Calculated properties

PW6B95-D3(BJ)//ωB97X-D3(BJ) gives the gas-phase abstraction Rh(EtCp)(CO)2 + OH → Rh(cyclo[C(CHCH3)CHCHCHCH])(CO)2 + H2O (remark: the same calculation in ωB97M-V missed its lab check on transition metals' reaction enthalpies) an enthalpy change of the reaction at 298 K of -129.7 kJ/mol.